Calculated properties

Calculations on cubic rocksalt (B1) ZnO doped with zirconium on 2.08% of the cation sites, charge-balanced by vacancies on 2.08% of the cation sites (zero pressure, one Zn₄₆ZrO₄₈ SQS) with r²SCAN (remark: the same calculation in r2SCAN+rVV10 missed its lab check) yield an energy relative to the wurtzite phase of 164.6 meV per formula unit.